Sr4N2HI in R-3m, on the lattice of Ba4N2HI
functional: DFT (PBEsol)
lowest optical phonon frequency at Γ (imaginary shown as negative): 23.98 cm⁻¹
direction-averaged optical dielectric constant: 5.377
directionally averaged long-wavelength refractive index: 2.319
refractive index difference ne − no: -0.049

tetragonal Li6SbAs in P4/mmm, No. 123
functional: HSE06 hybrid DFT
remark: doubtful: it includes the strain energy of another functional's geometry
mixing enthalpy with respect to Fm-3m Li3Sb and Fm-3m Li3As: 13.65 meV atom⁻¹